Computed values

Al(N(CH3)2)2(acetylacetonate) adsorbed on NiAl(110) with mixed Al–Ni termination, acac: acetylacetonate by rev-vdW-DF2 → minimum adsorbate–surface Al–Ni distance 2.67 angstrom, minimum Al-Al bond length between adsorbate and surface 3.05 angstrom, minimum adsorbate–surface N–Al distance 2.04 angstrom, maximum C–C bond distance in the adsorbate 1.50 angstrom, longest Al-O bond length in the adsorbate 1.93 angstrom, longest C-O bond length in the adsorbate 1.30 angstrom